formula	symmetry	theory	result
CsAs3O5	P21/c	r2SCAN+rVV10	density 4.20 g/cm³; cohesive energy 4.16 eV/atom
Mg4CdIn	Amm2	r2SCAN meta-GGA	volume 21.9 Å³ per atom